Simulation summary

r2SCAN gives rhombohedral Ag2CuAl2 (R3m, no. 160) a lattice constant a of 2.864 Å and a lattice constant c of 32.79 Å.

BLYP predicts that hexagonal Hf5In3 (P63/mcm, no. 193) has a density of states within about 0.4 eV of the Fermi level of 0.892 states/eV per atom.